Calculated properties

optB86b-vdW predicts that the bilayer of one GaSe-type InS layer on one polar α-In2Se3-type Ga2Se3 layer (commensurate 1×1-on-1×1 stacking, mismatch taken up by the polar layer, P pointing into the GaSe-type InS placed on the fourfold-coordinated face) (remark: not checked against measurements) has an electrostatic potential step (vacuum above minus below) of 1.001 V.
HISS predicts that Mn on Ga's site next to Sn on Ga's site in wurtzite GaN [P63mc] (net spin 4 μB at charge +1 and 5 μB at charge 0) has a mass-weighted displacement ΔQ between the charge states (+1/0) of 1.38 amu^½ Å and a largest displacement of an atom between the charge states (+1/0) of 0.17 Å.
DD-r2SCAN predicts that Ge on La's site in hexagonal La2O3 [P-3m1] (net spin 1 μB at charge -2 and 0 μB at charge -3) (remark: one charge is never the lowest (negative U); it has rearranged away from the named sites; the host also self-traps holes; such values missed their lab check) has a vertical emission energy if radiative (hole capture at charge -3) of 3.80 eV and a vertical photoionization energy (hole release from charge -2) of 5.68 eV.
ωB97X-D3(BJ) predicts that gaseous Cr(C6H6)(CO)2⁺ (quartet, cation of: (benzene)dicarbonylchromium) has a shortest Cr-C distance (center to ligand) of 1.973 Å, a longest Cr-C distance (center to ligand) of 2.364 Å, a C-Cr-C angle of 92 degrees and a C-Cr-C6H6 angle of 134 degrees.
LAK ΔSCF on r2SCAN geometries predicts that amorphous Ga-Zn oxide (Ga:Zn = 1:5) (defect-free, quenched sample 5) (remark: such values missed their lab check; a learned potential made the glass) has a change in the mean binding-energy difference O 1s less Ga 2p (relative to crystalline β-Ga2O3) of -0.13 eV and a change in the mean binding-energy difference O 1s less Zn 2p (relative to crystalline ZnO) of -0.24 eV.
r2SCAN ΔSCF on r2SCAN+rVV10 geometries predicts that a Cl atom (bonded to Al of the surface) of reacted WCl6 (split into Cl5OW (with O from the slab, on Al) and Cl (on Al)) on clean (0001)-oriented α-Al2O3 surface (θ = 0.73 nm⁻²) (remark: its lab check passed, but had no case like this; other products may be lower) has a core-level Cl 2p3/2 binding energy (from the vacuum level of the adsorbate-free surface, calibrated to one measured line) of 203.90 eV.
DFT (r2SCAN) predicts that H trapped at a vacancy of Nb in Nb4N3 [I4/mmm] (the lowest of the inequivalent Nb sites, H next to 5 Nb) has a vibrational energy ħω of H in the fixed host (lowest of three modes) of 75 meV, a vibrational energy ħω of H in the fixed host (middle of three modes) of 75 meV and a vibrational energy ħω of H in the fixed host (highest of three modes) of 137 meV.
r2SCAN+rVV10 gives the band of the bend of NH bonded to two Si (mixed with the wag of CH2 bonded to C and Si; one mode per cell) at the reacting site after the step N-H* + Si(nPr)(OMe)3 → N-Si(nPr)(OMe)2* + MeOH on β-Si3N4(0001) covered with NH2 (6.0 nm⁻²) and NH (6.0 nm⁻²) (lateral cell size 1.5 nm²) (remark: such values missed their lab check in r2SCAN+rVV10; the product may have lower forms) a harmonic wavenumber of 1232 cm-1.